Computed values

r2SCANh run on AlNaSi in P4/nmm finished: magnetic moment per atom = 0.0 μB/atom
r2SCAN+rVV10 run on Ni6MnV in Cmmm finished: magnetic moment per atom = 0.5 μB/atom
r2SCAN run on ZnAl7 in Fm-3m finished: magnetic moment per atom = 0.0 μB/atom
r2SCAN run on Zr5Sb3As in P63/mcm finished: magnetic moment per atom = 0.0 μB/atom
r2SCAN run on KSrPt2P2 in P-6m2 finished: magnetic moment per atom = 0.0 μB/atom
r2SCAN run on BeMnZr in Cmcm finished: magnetic moment per atom = 0.0 μB/atom
r2SCAN+D4 run on Ag2CO3 in P1 finished: magnetic moment per atom = 0.0 μB/atom
HSEsol run on AcP in Fm-3m finished: magnetic moment per atom = 0.0 μB/atom
r2SCAN run on Ag4Li3F5 in P-3m1 finished: magnetic moment per atom = 0.0 μB/atom
r2SCAN run on ZnPdAs in P-62m finished: magnetic moment per atom = 0.0 μB/atom
r2SCAN run on Li3SCl in Pmc21 finished: magnetic moment per atom = 0.0 μB/atom
r2SCAN+rVV10 run on BaS in F-43m finished: magnetic moment per atom = 0.0 μB/atom